Task: estimate the vdW-DF-C09 result for P$_{2}$STe$_{2}$ in R$\bar{3}$m.
Answer: calculated band gap 0.38 eV

Q: What does hybrid DFT (HSE06) give for As$_{2}$Bi$_{3}$La$_{6}$Sb in C2/m (at 6 gigapascals)?
A: The volume is 30.9 Å³/atom.

Task: estimate the PET-OMat-S (machine-learned potential) result for C$_{2}$Mo$_{2}$TaV in Cm.
Answer: volume 12.6 Å³/atom

Q: What does vdW-DF3-opt1 give for Bi$_{2}$GeS$_{2}$Te$_{2}$ in R3m?
A: The lowest optical phonon at the zone centre (negative if imaginary) is 33.40 cm⁻¹.

Task: estimate the r2SCAN+D3(BJ)-ATM result for Mg$_{2}$O$_{6}$TiZr in C2/m.
Answer: volume 10.9 Å³/atom

Task: estimate the DFT (r2SCAN) result for CdCuZr in P$\bar{6}$m2.
Answer: formation energy -0.07 eV/atom

Q: What does rVV10 give for BrIPb in P2$_{1}$/m (biaxially strained by -1% in the (100) plane)?
A: The lowest optical phonon at the zone centre (negative if imaginary) is 18.25 cm⁻¹.

Q: What does EAM (force field) give for beta′-Cu$_{4}$Ti?
A: The volume is 12.9 Å³/atom.

Q: What does vdW-DF2 give for beta-Ga$_{2}$O$_{3}$ (uniaxial strain ∥ [100]: -1.6%)?
A: The calculated band gap is 1.54 eV.
Experiment gives unstrained Ga2O3 (C2/m) a band gap of 4.9 eV (direct).

Task: estimate the MS-B86bl result for HfN$_{2}$Sn$_{3}$Zr$_{4}$ in Fmmm (in the HfTi$_{3}$Zr$_{4}$N$_{2}$ lattice) (remark: doubtful).
Answer: density of states within about 0.2 eV of the Fermi level 0.504 states/eV per atom

Task: estimate the hybrid DFT (HSE06) result for LuMo$_{5}$ in P4/mmm (uniaxial strain ∥ [100]: +0.5%).
Answer: volume 16.9 Å³/atom

Task: estimate the DFT (r2SCAN) result for Cd$_{2}$Fe$_{3}$Si in R$\bar{3}$m (biaxially strained by +0.8% in the (0001) plane).
Answer: magnetic moment 1.26 μB/atom

Task: estimate the r2SCAN+SOC result for Au$_{6}$InSn in P$\bar{6}$m2.
Answer: volume 19.0 Å³/atom

Q: What does optB86b-vdW give for NiPSe in Pmn2$_{1}$?
A: The density of states within about 0.2 eV of the Fermi level is 0.561 states/eV per atom.

Q: What does DFT (PBEsol) give for BiCdGeP in I2$_{1}$2$_{1}$2$_{1}$?
A: The shear modulus (Hill average) is 19.29 GPa, the Young's modulus (Hill average) is 51.26 GPa, the Poisson's ratio (Hill average) is 0.329, the longitudinal speed of sound in a polycrystal is 3.424 km/s, the transverse speed of sound in a polycrystal is 1.728 km/s and the elastic Debye temperature is 191.5 K.

Q: What does DFT (PBEsol) give for Al$_{6}$As$_{2}$PSb$_{3}$ in P3m1 (biaxially strained by -1.5% in the (0001) plane)?
A: The calculated band gap is 0.34 eV.